Simulation summary

Calculations on the ligand transfer F* + SiCl4 → Cl* + SiFCl3, which hands Cl to a top Al atom (originally bonded to 2 O and 2 F) on fluorinated α-Al2O3(0001) with 10.2 F/nm² (simulation cell with a 1.37 nm² cross-section parallel to the surface) with r2SCAN+rVV10 (remark: the starting site has a lower form) yield a chlorine-aluminum distance in the transition-state geometry, for the bond that forms of 2.20 angstrom, a silicon-fluorine distance in the transition-state geometry, for the bond that forms of 1.84 angstrom, an interatomic Si-Cl distance in the activated complex (bond cleaved by the reaction) of 2.47 angstrom, an interatomic F-Al distance in the activated complex (bond cleaved by the reaction) of 1.82 angstrom and a lower bound for the TS imaginary mode (magnitude) of 58 cm^-1.